| Formula | System | Theory | Remark | Result |
|---|---|---|---|---|
| F-43m GaP host with zinc incorporated at 3.12% of the gallium lattice positions (7.7×10²⁰ cm⁻³) | neutral dopants on a regular lattice, r2SCAN cell of the dopant-free crystal, SOC off | LAK on r2SCAN geometries | the same calculation in HSE06 missed its lab check | optical effective mass (undoped host with as many holes in rigid bands) 0.486 m_e; unscreened plasma energy (undoped host with as many holes in rigid bands) 1.48 eV |
| Si3Ge (P-4m2) with Bi on 1.56% of the Ge sites (1.9×10²⁰ cm⁻³) | ordered alloy, periodic array of neutral dopants, at the undoped r2SCAN lattice, no spin-orbit coupling | r2SCAN meta-GGA | the same calculation in HSE06 missed its lab check; the sampled k-points may miss some valleys | optical effective mass (undoped host with as many electrons in jellium) 0.451 m_e; unscreened plasma energy (undoped host with as many electrons in jellium) 0.759 eV |
| anatase TiO2 (I41/amd) with Sb at 1.56% of the Ti positions and a dopant density of 4.6 × 10²⁰ /cm³ | neutral dopants on a regular lattice, r2SCAN cell of the dopant-free crystal, SOC off | TASK on r2SCAN geometries | the same calculation in HSE06 missed its lab check | optical effective mass (undoped host with as many electrons in rigid bands) 0.811 m_e; unscreened plasma energy (undoped host with as many electrons in rigid bands) 0.881 eV |
| 2H-WSe2 (P63/mmc) with Sb on 2.08% of the Se sites (6.7×10²⁰ cm⁻³) | bulk layered crystal, periodic array of neutral dopants, at the undoped r2SCAN+rVV10 lattice, no spin-orbit coupling | LAK on r2SCAN+rVV10 geometries | the same calculation in HSE06 missed its lab check | optical effective mass (undoped host with as many holes in rigid bands) 0.829 m_e; unscreened plasma energy (undoped host with as many holes in rigid bands) 1.06 eV |
| N-doped HfS2 (P3̅m1), 5.56% N_S, 1.7×10²¹ cm⁻³ | neutral dopants periodically arranged in the layered bulk, cell fixed to the undoped r2SCAN+rVV10 one, spin-orbit interaction omitted | TASK on r2SCAN+rVV10 geometries | the same calculation in HSE06 missed its lab check | optical effective mass (undoped host with as many holes in rigid bands) 0.954 m_e; unscreened plasma energy (undoped host with as many holes in rigid bands) 1.55 eV |
| cadmium-doped GaAlAs2 (P-4m2) containing 6.8×10²⁰ cm⁻³ of substitutional Cd_Al (6.25% of that sublattice) | ordered alloy phase, periodic dopants in the neutral charge state, undoped r2SCAN lattice vectors, spin-orbit effects omitted | TASK on r2SCAN geometries | the same calculation in HSE06 missed its lab check | optical effective mass (undoped host with as many holes in rigid bands) 0.479 m_e; unscreened plasma energy (undoped host with as many holes in rigid bands) 1.40 eV |
| F-43m BP with [Sn_B] = 1.3×10²¹ cm⁻³ (3.12% of B sites) | neutral dopants on a regular lattice, r2SCAN cell of the dopant-free crystal, SOC off | TASK on r2SCAN geometries | the same calculation in HSE06 missed its lab check | optical effective mass (undoped host with as many electrons in rigid bands) 0.387 m_e; unscreened plasma energy (undoped host with as many electrons in rigid bands) 2.19 eV |
| F-43m BP with [C_B] = 2.7×10²¹ cm⁻³ (6.25% of B sites) | neutral dopants on a regular lattice, r2SCAN cell of the dopant-free crystal, SOC off | HSE06 on r2SCAN geometries | this method missed its lab check | optical effective mass (undoped host with as many electrons in rigid bands) 0.433 m_e; unscreened plasma energy (undoped host with as many electrons in rigid bands) 2.92 eV |
| R-3c α-Ga2O3 with 1.56% Ta_Ga (Ta concentration 6.5×10²⁰ cm⁻³) | periodic neutral dopants, r2SCAN lattice of the undoped material, dopant site symmetry 1, SOC not included | TASK on r2SCAN geometries | the same calculation in HSE06 missed its lab check; another form is close in energy, and other methods may prefer it; dopant states pin the Fermi level, so the carrier count is an estimate | optical effective mass (undoped host with as many electrons in rigid bands) 0.378 m_e; unscreened plasma energy (undoped host with as many electrons in rigid bands) 1.42 eV |
| Si3Ge (P-4m2) with Bi on 3.12% of the Ge sites (3.8×10²⁰ cm⁻³) | ordered alloy, periodic array of neutral dopants, at the undoped r2SCAN lattice, no spin-orbit coupling | r2SCAN meta-GGA | the same calculation in HSE06 missed its lab check | optical effective mass (undoped host with as many electrons in rigid bands) 0.432 m_e; unscreened plasma energy (undoped host with as many electrons in rigid bands) 1.10 eV |
| tellurium-doped GaAlAs2 (P-4m2) containing 3.4×10²⁰ cm⁻³ of substitutional Te_As (1.56% of that sublattice) | ordered alloy phase, periodic dopants in the neutral charge state, undoped r2SCAN lattice vectors, spin-orbit effects omitted | TASK on r2SCAN geometries | the same calculation in HSE06 missed its lab check; the sampled k-points may miss some valleys | optical effective mass (undoped host with as many electrons in jellium) 0.281 m_e; unscreened plasma energy (undoped host with as many electrons in jellium) 1.30 eV |
| F-43m BAs with [C_B] = 2.3×10²¹ cm⁻³ (6.25% of B sites) | neutral dopants on a regular lattice, r2SCAN cell of the dopant-free crystal, SOC off | r2SCAN meta-GGA | the same calculation in HSE06 missed its lab check | optical effective mass (undoped host with as many electrons in rigid bands) 0.404 m_e; unscreened plasma energy (undoped host with as many electrons in rigid bands) 2.79 eV |
| silicon-doped InAlP2 (P-4m2) containing 6.8×10²⁰ cm⁻³ of substitutional Si_Al (6.25% of that sublattice) | ordered alloy phase, periodic dopants in the neutral charge state, undoped r2SCAN lattice vectors, spin-orbit effects omitted | LAK on r2SCAN geometries | the same calculation in HSE06 missed its lab check; the sampled k-points may miss some valleys | optical effective mass (undoped host with as many electrons in jellium) 0.463 m_e; unscreened plasma energy (undoped host with as many electrons in jellium) 1.42 eV |
| F-43m AlSb with [Be_Al] = 1.1×10²¹ cm⁻³ (6.25% of Al sites) | periodic dopant array, charge state q = 0, cell fixed to the undoped r2SCAN+rVV10 lattice, no SOC | TASK on r2SCAN geometries | the same calculation in HSE06 missed its lab check | optical effective mass (undoped host with as many holes in rigid bands) 0.435 m_e; unscreened plasma energy (undoped host with as many holes in rigid bands) 1.84 eV |
| cubic BN (F-43m) with Sn on 3.12% of the B sites (2.7×10²¹ cm⁻³) | periodic array of neutral dopants, at the undoped r2SCAN lattice, no spin-orbit coupling | r2SCAN meta-GGA | the same calculation in HSE06 missed its lab check | optical effective mass (undoped host with as many electrons in rigid bands) 0.442 m_e; unscreened plasma energy (undoped host with as many electrons in rigid bands) 2.88 eV |
| cadmium-doped InAlP2 (P-4m2) containing 3.4×10²⁰ cm⁻³ of substitutional Cd_Al (3.12% of that sublattice) | ordered alloy phase, periodic dopants in the neutral charge state, undoped r2SCAN lattice vectors, spin-orbit effects omitted | r2SCAN meta-GGA | the same calculation in HSE06 missed its lab check | optical effective mass (undoped host with as many holes in rigid bands) 0.589 m_e; unscreened plasma energy (undoped host with as many holes in rigid bands) 0.893 eV |